Computed values

Formula	Space group	Method	ΔEf [eV atom⁻¹]	measured
CMo₂	P-31m	r2SCAN meta-GGA	-0.1	CMo2 (hexagonal, P63/mmc): formation enthalpy = -11 kcal/mol